{"formula": "half-Heusler HfCoSb", "case": "H at an interstitial site", "xc": "r²SCAN", "binding energy E_b of one inserted H atom [eV]": -1.30, "excess volume of the cell with one added H atom over the pristine cell [Å^3]": 4.0, "Δμ_tot of the cell upon incorporation of a single H atom [μ_B]": 0.99}
{"formula": "Mn6SiB2", "sg": "Immm", "case": "(101) surface", "xc": "r²SCAN", "vacuum work function [eV]": 4.81}
{"formula": "Co3Mn2O8", "sg": "Imm2", "xc": "r2SCAN+U", "density ρ [g/cc]": 5.21, "energy above the convex hull of competing phases [meV per atom]": 30}
{"formula": "LiLa2LuSi2O8F2", "sg": "P-1", "xc": "r²SCAN", "bulk modulus [GPa]": 83}
{"formula": "Ac2AlVO6", "sg": "Fm-3m", "xc": "HSE", "formation energy [eV atom⁻¹]": -3.32}
{"formula": "Mg34HgZnSe36", "sg": "P-3m1", "xc": "derived from HSE06, and from the study of doping limits (r2SCAN+rVV10, against HSE06's band edges)", "doping-limit window width [eV]": 1.05}
{"formula": "Sr3Mg4Be2N6", "sg": "C2/m", "xc": "r²SCAN", "formation energy [eV atom⁻¹]": -0.83}
{"formula": "ThRh2Ge2", "sg": "I4/mmm", "case": "(1 0 3)-oriented surface", "xc": "r²SCAN", "vacuum work function [eV]": 4.07}
{"formula": "K2MgAlGe2", "sg": "P-4m2", "case": "(0 0 1)-oriented surface", "xc": "r²SCAN", "r2SCAN molecular adsorption energy of H2O [eV]": -0.61}
{"formula": "Fe12CN2", "sg": "C2/c", "case": "(11-1) surface", "xc": "r²SCAN", "vacuum work function [eV]": 4.16}
{"formula": "TaFeRuAl", "sg": "F-43m", "xc": "r²SCAN", "atomic volume [Å3/atom]": 13.6}
{"formula": "YAgZnAs2", "sg": "P3m1", "case": "(11-20)-oriented surface, slab: large", "xc": "the study of adsorption in HSE06+D4 (starting from r2SCAN's structures)", "CO adsorption energy (HSE06+D4) [eV]": -0.65}
{"formula": "Li2Ni4O5", "sg": "P-3m1", "xc": "r2SCAN+U+rVV10", "atomic volume [Å3/atom]": 8.7}
{"formula": "Cu2NiAl", "sg": "F-43m", "case": "(3 3 1)-oriented surface, ISPIN = 1", "xc": "r²SCAN", "specific surface energy [J/m²]": 1.92}
{"formula": "perovskite LaInO3", "xc": "r²SCAN", "calculated VBM–CBM gap [eV]": 3.50}
{"formula": "Bi3Mn2SbSeS7", "sg": "Cm", "case": "(0 1 0)-oriented surface", "xc": "r2SCAN+rVV10", "specific surface energy [J/m²]": 0.62}
{"formula": "V2S3", "sg": "P2_1/m", "xc": "r²SCAN", "net magnetization [μ_B/atom]": 0.00}
{"formula": "TaMo2Te5I", "sg": "Pmmn", "xc": "r²SCAN", "net magnetization [μ_B/atom]": 0.00}
{"formula": "ScHf2Ti6N11", "sg": "C2/m", "xc": "GGA-PBEsol", "net magnetization [μ_B/atom]": 0.00}
{"formula": "Sr2Ca5Cd2Se3S6", "sg": "P-3m1", "xc": "HSE", "calculated smallest direct band-gap energy E_g,dir [eV]": 2.30}
{"formula": "InNbO4", "sg": "P2/c", "case": "(010) surface", "xc": "r²SCAN", "VBM depth below vacuum [eV]": 7.30}
{"formula": "Na2CuSbSe4", "sg": "I-4", "case": "(1 0 1)-oriented surface", "xc": "r²SCAN", "remark": "perhaps lowered by a distortion", "specific surface energy [J/m²]": 0.31}
{"formula": "MgAl6SiAs8", "sg": "P-42m", "xc": "r²SCAN", "net magnetization [μ_B/atom]": 0.00}
{"formula": "Cu2Al", "sg": "Cmcm", "xc": "r²SCAN", "net magnetization [μ_B/atom]": 0.00}
{"formula": "1T-ZrS2", "xc": "r²SCAN", "atomic volume [Å3/atom]": 24.0}
{"formula": "TaW2Mo2", "sg": "P4/mmm", "case": "ISPIN = 1", "xc": "r²SCAN", "atomic volume [Å3/atom]": 16.1}
{"formula": "MgSO4", "sg": "I4_1/amd", "case": "(1 0 1)-oriented surface", "xc": "r²SCAN", "specific surface energy [J/m²]": 0.49}
{"formula": "NiGaGe", "sg": "R-3m", "xc": "GGA-PBEsol", "atomic volume [Å3/atom]": 14.8}
{"formula": "Ba4Sr12LaAsS16", "sg": "I4/m", "case": "neutral S vacancy, S-rich", "xc": "r2SCAN+rVV10", "formation energy [eV]": 5.31}
{"formula": "Ti2TcAl", "sg": "Cmcm", "xc": "r²SCAN", "formation energy [eV atom⁻¹]": -0.57}
{"formula": "NaAlS2", "sg": "P-4m2", "xc": "HSE", "calculated VBM–CBM gap [eV]": 3.58}
{"formula": "Ca15Ti15Tc2O48", "sg": "P1", "xc": "r²SCAN", "shear modulus [GPa]": 102, "modulus of elasticity in tension [GPa]": 256}